Calculated properties

α-cristobalite SiO2(101) with 4.9 single silanols per nm², etch step (*NH)SiF2(CH3) + HF(g) + NH3(g) → *NH2 + NH3(g) + SiF3(CH3)(g) (HF breaking the last Si-N back bond, with NH3 as the proton's relay), 1.63 nm² cell by rev-vdW-DF2//r2SCAN+rVV10 (remark: not checked against measurements; a better way to the gas may need less) -> ΔE_des for removal of both gas-phase products 0.71 eV